crystal; space group; case; functional; D(E) averaged from about 0.4 eV below to about 0.4 eV above EF [states/eV per atom]
Ge2BiGaTe5; R3m, #160; neutral Bi self-interstitial, 36-atom cell; vdW-DF-cx; 0.330